DFT-PBEsol run on zabuyelite (Li2CO3) (C2/c, monoclinic) finished: formation energy = -1.98 eV atom⁻¹; vs experiment: formation enthalpy = -290.64 kcal/mol (298.15 K)
DFT-r2SCAN run on Al2In3GaSe6, sheet finished: formation energy = -0.73 eV atom⁻¹
DFT-PBE run on IrRh2Co (Pmm2, orthorhombic) finished: formation energy = 0.02 eV atom⁻¹
MACE-MPA-0 (machine-learned potential) run on TiS2 (P-3m1, trigonal) (remark: doubtful: it includes the strain energy of another functional's geometry) finished: formation energy = -1.24 eV atom⁻¹; vs experiment: formation enthalpy = -97.3 kcal/mol (α, 298 K)
DFT-PBEsol run on KNaGa2Te4 (I422) finished: formation energy = -0.61 eV atom⁻¹
WC run on Pd2GeSi (Pmn21) (remark: doubtful: it includes the strain energy of another functional's geometry) finished: formation energy = -0.51 eV atom⁻¹
DFT-PBEsol run on Al5In2AsSb6 (Cm, monoclinic) finished: formation energy = -0.13 eV atom⁻¹
DFT-r2SCAN run on Sn8PtPd (C222, orthorhombic) (remark: doubtful: it includes the strain energy of another functional's geometry) finished: formation energy = -0.18 eV atom⁻¹
MACE-MPA-0 (machine-learned potential) run on MgSiO3 (C2/m) finished: formation energy = -2.73 eV atom⁻¹; vs experiment: MgSiO3 (enstatite, Pbca): formation enthalpy = -1550 kJ/mol (298 K)
DFT-PBE run on Mo3SeS5, ultrathin sheet finished: formation energy = -0.86 eV atom⁻¹
DFT (LDA) run on Al4Ga3PAs6 (Cm, monoclinic) (remark: doubtful: it includes the strain energy of another functional's geometry) finished: formation energy = -0.39 eV atom⁻¹
PET-OMAD-S+D3(BJ) (machine-learned potential) run on NbS2Cl2 (C2/m), sheet, 1 layer finished: formation energy = -1.12 eV atom⁻¹